Computed values

Formula; Space group; System; Theory; Remark; Result; experimental value
SnSi3Ge4; R3m; neutral Ge vacancy (site 2 of 4), 32-atom cell; PBE; doubtful; DOS near EF (about ±0.4 eV) 0.184 states/eV per atom; -
(100) Ga₃As₂P surface; I4̄m2, No. 119; 8.0 Å thick; LDA; -; E_vac − E_VBM 5.24 eV; -
RuCoNi; P3m1; (11-20) surface, 3.8 Å film; vdW-DF-cx; -; net magnetic moment μ 0.78 μB per atom; -
delafossite CuYO₂; R3̄m, No. 166; cadmium substituting for copper, dopant: Cd, 25%; PBE; -; "calculated widest band gap in the vicinity of the Fermi level 1.417 eV; calculated gap between the highest occupied and lowest unoccupied levels 0.138 eV"; undoped CuYO2 (phase not stated): optical gap 3.5 eV